{"compound": "chalcopyrite ZnSiAs2", "space_group": "I-42d", "method": "PET-OMAD-S+D3(BJ) (machine-learned potential)", "volume [Å³/atom]": 20.7}
{"compound": "orthorhombic La2Y2GePTe2", "space_group": "Cmm2", "system": "(2+2) SL", "method": "PET-MAD-S 1.6 (machine-learned potential)", "volume [Å³/atom]": 29.4}
{"compound": "tetragonal TaRhCu", "space_group": "I4mm", "method": "GGA-PBEsol", "volume [Å³/atom]": 14.4}
{"compound": "orthorhombic YLuGe2", "space_group": "Pmma", "system": "(1+1) SL", "method": "HSEsol+SOC", "volume [Å³/atom]": 21.3}
{"compound": "monoclinic In2AsP", "space_group": "Cm", "method": "LAK", "volume [Å³/atom]": 28.3}
{"compound": "cubic PtAg3", "space_group": "Pm-3m", "method": "PET-OMat-S (machine-learned potential)", "volume [Å³/atom]": 17.0}
{"compound": "trigonal YLu", "space_group": "P-3m1", "system": "(4+4) SL", "method": "GGA-PBEsol", "volume [Å³/atom]": 29.4}
{"compound": "tetragonal Hg2SnGeP4", "space_group": "I-4", "method": "GGA-PBEsol", "volume [Å³/atom]": 23.6}
{"compound": "monoclinic Zr2SnPt", "space_group": "C2/m", "system": "(2+2) SL", "method": "MACE-MPA-0 (machine-learned potential)", "volume [Å³/atom]": 21.4}
{"compound": "rhombohedral In2TeSe", "space_group": "R3m", "method": "PET-OMat-S (machine-learned potential)", "volume [Å³/atom]": 29.3}
{"compound": "Ba3SrCa4Sn4", "space_group": "Pm", "method": "r²SCAN", "volume [Å³/atom]": 37.4}
{"compound": "orthorhombic Y4PdPtAl2", "space_group": "Pmm2", "system": "(1+1) SL", "method": "r²SCAN", "volume [Å³/atom]": 23.6}